clean ruthenium (0001) surface, reaction HfCp2Cl2 → C10H9Cl2Hf* + H* (by C-H scission; HfCp2Cl2 = dichlorobis(cyclopentadienyl)hafnium) at a full inhibitor layer of (dimethylamino)trimethylsilane (bound by SiMe3(NMe2) → SiC5H14N* + ½ H2; 1.9 per nm²), 1.57 nm² periodic slab model / r2SCAN+rVV10 (remark: an unconfirmed saddle; the inhibitors move aside, over an unknown barrier) / reacting C-H distance at the transition state: 1.53 Å / reacting H-Ru distance at the transition state: 1.66 Å / reacting C-Ru distance at the transition state: 2.06 Å
clean tungsten (110) surface, reaction MoO2(acac)2 → C10H13MoO6* + H* (by C-H scission; MoO2(acac)2 = bis(acetylacetonato)dioxomolybdenum) at a full inhibitor layer of aniline (bound by aniline → C6H6N* + ½ H2; 2.0 per nm²), less one molecule per cell,, 1.48 nm² periodic slab model / r2SCAN+rVV10 / reacting C-H distance at the transition state: 1.43 Å / reacting H-W distance at the transition state: 1.81 Å / reacting C-W distance at the transition state: 2.38 Å